r2SCAN ΔSCF on r2SCAN+rVV10 geometries predicts that a surface Hf atom (bonded to 6 O, and to Cl of the adsorbate; 1.1 Å below the adsorbate-free surface's top heavy atom) beside intact adsorbed BCl3 on hydroxylated m-HfO2(001) at a bridging OH coverage of 7.6 nm⁻² (coverage 0.95 × 10¹⁴ cm⁻²) (remark: its lab check passed, but had no case like this; its calibration, in a metal, may not carry over; less sure for a transition metal in a compound) has a BE(Hf 4f7/2) relative to E_vac of the surface prior to adsorption (single-line experimental calibration) of 21.83 eV.